First-principles data

| Crystal | Theory | Remark | Result |
|---|---|---|---|
| gas-phase reaction BCl3(NMe3) → BCl3 + NMe3 | ωB97M-V//PBE0-D3(BJ) | this method missed its lab check | bond dissociation enthalpy at 298 K 131.6 kJ mol⁻¹; reaction Gibbs free energy at 298 K and 1 bar 77 kJ mol⁻¹; reaction Gibbs free energy at 500 K and 1 bar 40 kJ mol⁻¹; reaction Gibbs free energy at 700 K and 1 bar 4 kJ mol⁻¹ |
| the gas-phase reaction ReCl(CO)5 → Re(CO)5 + Cl | CCSD(T)//PBE0-D3(BJ) | - | bond dissociation enthalpy at 298 K 360.4 kJ mol⁻¹ |
| gas-phase reaction InCl2(OtBu) → InCl2 + OtBu | ωB97M-V//PBE0-D3(BJ) | not checked against measurements | bond dissociation enthalpy at 298 K 295.3 kJ mol⁻¹; reaction Gibbs free energy at 298 K and 1 bar 241 kJ mol⁻¹; reaction Gibbs free energy at 500 K and 1 bar 201 kJ mol⁻¹; reaction Gibbs free energy at 700 K and 1 bar 161 kJ mol⁻¹ |
| gas-phase reaction Fe(CO)4 → Fe(CO)3 + CO | ωB97M(2)//PBE0-D3(BJ) | this method missed its lab check; a ground state's spin is unsure | bond dissociation enthalpy at 298 K 193.3 kJ mol⁻¹ |
| the gas-phase reaction MoMeF5 → MoF5 + Me | ωB97M(2)//PBE0-D3(BJ) | - | bond dissociation enthalpy at 298 K 112.2 kJ mol⁻¹ |
| gas-phase reaction RuO → Ru + O | ωB97M(2)//PBE0-D3(BJ) | not checked against measurements; spin-orbit coupling is treated only roughly | bond dissociation enthalpy at 298 K 473.1 kJ mol⁻¹ |
| the gas-phase reaction Hf(OH)2 → Hf(OH) + OH | ωB97M(2)//PBE0-D3(BJ) | not checked against measurements; spin-orbit coupling is treated only roughly | bond dissociation enthalpy at 298 K 563.2 kJ mol⁻¹ |
| the gas-phase reaction YCp3(PMe3) → YCp3 + PMe3 | ωB97M(2)//PBE0-D3(BJ) | not checked against measurements | bond dissociation enthalpy at 298 K 89.6 kJ mol⁻¹ |